Computed values

According to r2SCAN meta-GGA, a neutral Rh-on-Cu antisite (Rh_Cu) (site 4 of 4) in RhPt2Cu8 in C2/m (33-atom cell) has a mean density of states in a window of roughly ±0.4 eV centred on E_F of 0.622 states/eV per atom. According to TPSS, Ti2WGa2 in P4/mbm has a mean density of states in a window of roughly ±0.4 eV centred on E_F of 0.644 states/eV per atom. According to r2SCAN meta-GGA, AuBi in P6_3/mmc has a mean density of states in a window of roughly ±0.4 eV centred on E_F of 0.378 states/eV per atom. According to r²SCAN+SOC, a neutral Ag vacancy in AgCu3Al2 in P3m1 (54-atom cell) has a mean density of states in a window of roughly ±0.4 eV centred on E_F of 0.286 states/eV per atom. According to optB88-vdW, Y substituting for Ti in L12 TiPt3 in Pm-3m (1 in 8) has a mean density of states in a window of roughly ±0.4 eV centred on E_F of 0.564 states/eV per atom. At the DFT (PBEsol) level, Ni on the Rh site (Ni_Rh) in Ca2Rh3As in R-3m (1 in 12) shows a mean density of states in a window of roughly ±0.4 eV centred on E_F of 0.535 states/eV per atom. At the HSE06 hybrid DFT level, Fe7Co5PdNi in P4mm (remark: doubtful: the cell isn't fully relaxed) shows a mean density of states in a window of roughly ±0.4 eV centred on E_F of 0.308 states/eV per atom, a spin polarization near the Fermi level of -25.95 % and a largest on-site spin moment of 3.495 Bohr magnetons. At the MS2 level, GaAl3N2As2 in P3m1 shows a mean density of states in a window of roughly ±0.4 eV centred on E_F of 0.096 states/eV per atom. At the rev-vdW-DF2 level, a neutral Mg-on-Ga antisite (Mg_Ga) in MgPdGa in P-6m2 (36-atom cell) shows a mean density of states in a window of roughly ±0.4 eV centred on E_F of 0.303 states/eV per atom. At the vdW-DF2 level, CaCu11Si in P-1 shows a mean density of states in a window of roughly ±0.4 eV centred on E_F of 0.309 states/eV per atom. At the r²SCAN+rVV10 level, Ag on the Cu site (Ag_Cu) (site 1 of 2) in SrCu3 in R-3m (16.7% Ag) shows a mean density of states in a window of roughly ±0.4 eV centred on E_F of 0.370 states/eV per atom. At the HSE06 hybrid DFT level, Nb2W5C2N5 in P-6m2 shows a mean density of states in a window of roughly ±0.4 eV centred on E_F of 0.282 states/eV per atom. According to DFT-LDA, Zr4V3N7 in R3m has a mean density of states in a window of roughly ±0.4 eV centred on E_F of 0.577 states/eV per atom. At the MS-PBEl level, TaTi2Sn2Se10 in C2/m shows a mean density of states in a window of roughly ±0.4 eV centred on E_F of 0.294 states/eV per atom. According to MN15-L, Pt on the Ir site (Pt_Ir) in Nb3Ir in Pm-3n (1 in 8) has a mean density of states in a window of roughly ±0.4 eV centred on E_F of 0.821 states/eV per atom. According to HSE06 hybrid DFT, cubic BaNbO3 has a mean density of states in a window of roughly ±0.4 eV centred on E_F of 0.209 states/eV per atom. According to HSE06 hybrid DFT, B on the C site (B_C) in Zr3AlC2 MAX phase (1 in 16) has a mean density of states in a window of roughly ±0.4 eV centred on E_F of 0.226 states/eV per atom. According to DFT (PBEsol), a neutral Ga vacancy (site 3 of 3) in Y2AuZn3Ga4 in P-4m2 (30-atom cell) has a mean density of states in a window of roughly ±0.4 eV centred on E_F of 0.374 states/eV per atom. At the HSE12s level, a neutral Ti-on-Nb antisite (Ti_Nb) in Ti3TaNb2Ru6 in P-3m1 (36-atom cell) shows a mean density of states in a window of roughly ±0.4 eV centred on E_F of 0.584 states/eV per atom. At the DFT (PBEsol) level, Li substituting for Zn in Zr2Cu2Zn in P4/mbm (1 in 6) shows a mean density of states in a window of roughly ±0.4 eV centred on E_F of 0.939 states/eV per atom. According to r2SCAN meta-GGA, Mg6InAl in P4/mmm has a mean density of states in a window of roughly ±0.4 eV centred on E_F of 0.396 states/eV per atom. At the rMS-RPBEl level, Au substituting for Pd (next to 10 Pd and 2 Sn) in Pd5Sn in R32 (1 in 20) shows a mean density of states in a window of roughly ±0.4 eV centred on E_F of 0.723 states/eV per atom. At the DFT-LDA level, a neutral C vacancy (site 1 of 3) in Zr8C4O in P-4m2 (26-atom cell) shows a mean density of states in a window of roughly ±0.4 eV centred on E_F of 0.608 states/eV per atom. At the HSE06 hybrid DFT level, In on the Sn site (In_Sn) in La4Ag3Sn in I4/mmm (1 in 4) shows a mean density of states in a window of roughly ±0.4 eV centred on E_F of 0.826 states/eV per atom. At the r2SCAN meta-GGA level, Zr3AlN2 in P6_3/mmc shows a mean density of states in a window of roughly ±0.4 eV centred on E_F of 0.413 states/eV per atom. According to HSE06 hybrid DFT, Ru2PtNiAl4 in P4mm has a mean density of states in a window of roughly ±0.4 eV centred on E_F of 0.242 states/eV per atom. According to DFT (PBEsol), Yb7Au3 in P63mc (remark: doubtful: two programs disagree under PBEsol) has a mean density of states in a window of roughly ±0.4 eV centred on E_F of 6.551 states/eV per atom. According to r2SCAN meta-GGA, Fe substituting for V (site 2 of 2) in V4AuC2S in P-6m2 (1 in 16) has a mean density of states in a window of roughly ±0.4 eV centred on E_F of 0.687 states/eV per atom. According to HSE06 hybrid DFT, W2Mo2GeSi7 in Cm has a mean density of states in a window of roughly ±0.4 eV centred on E_F of 0.068 states/eV per atom. According to GAM, the neutral N interstitial (N_i) in Ag2GaAl6 in C2/m (27-atom cell) has a mean density of states in a window of roughly ±0.4 eV centred on E_F of 0.375 states/eV per atom. According to r²SCAN+rVV10, MgTi2O4 in I4_1/amd has a mean density of states in a window of roughly ±0.4 eV centred on E_F of 0.579 states/eV per atom. At the rev-vdW-DF2+U+SOC level, La3Ir2 in R-3 shows a mean density of states in a window of roughly ±0.4 eV centred on E_F of 0.785 states/eV per atom.